Simulation summary

At the RPBE//rev-vdW-DF2 level, SiH3OH adsorbed on Mo(111) (remark: the same calculation in rev-vdW-DF2 missed its lab check) shows an adsorption energy E<sub>ads</sub> (negative = bound) of -1.09 eV and a formation energy referenced to gas-phase H<sub>2</sub>O, SiH<sub>4</sub> and H<sub>2</sub> of -1.59 eV.
At the ωB97M-V//r²SCAN+rVV10 level, imidazole adsorbed on amorphous HfO2 with 6.7 OH per nm² (molecular adsorbate, areal density 0.84 nm⁻²) (remark: not checked against measurements; one small patch, and a learned potential made the glass) shows an adsorption energy (negative if bound) of -1.63 eV.
According to r²SCAN+rVV10, GeH<sub>4</sub> on the clean rutile SnO<sub>2</sub>(110) surface (molecular adsorbate, areal density 0.78 nm⁻²) (remark: not checked against measurements; depends on the slab's thickness; at best metastable, as a reacted form is lower in r2SCAN+rVV10) has an adsorption energy (negative if bound) of -0.66 eV.
At the RPBE//rev-vdW-DF2 level, HCOOH adsorbed on Ru(10-15) precovered with 0.6 cymene per nm² (1.69 nm² cell, cymene: p-cymene) (remark: the same calculation in rev-vdW-DF2 missed its lab check on clean surfaces; an adsorbed state may be short-lived; the search may have missed a lower arrangement of the layer) shows an adsorption energy E<sub>ads</sub> (negative = bound) of -0.42 eV.
According to HSE06-D3//r²SCAN+rVV10, SiMe4 adsorbed on Ge(100)-(2×1), with one H on each dimer atom (molecular adsorbate, areal density 0.78 nm⁻²) (remark: not checked against measurements) has an adsorption energy (negative if bound) of -0.41 eV.
According to RPBE-D3//r²SCAN+rVV10, EtSH adsorbed on Si(111), with one Cl on each top Si atom (molecular adsorbate, areal density 0.87 nm⁻²) (remark: not checked against measurements) has an adsorption energy (negative if bound) of -0.26 eV.
According to rev-vdW-DF2//r²SCAN+rVV10, TiCl<sub>4</sub> on an initially clean (110) surface of GaP (molecular adsorbate, areal density 0.80 nm⁻²) (remark: the same calculation in r2SCAN+rVV10 missed its lab check) has an adsorption energy (negative if bound) of -0.91 eV.
According to RPBE-D3//r²SCAN+rVV10, Ru(EtCp)2 adsorbed on bare monoclinic WO3(001) (coverage 0.92 per nm², intact) (remark: not checked against measurements; the gap nearly closes, so it's sensitive to the cell and method) has an adsorption energy (negative if bound) of -1.38 eV.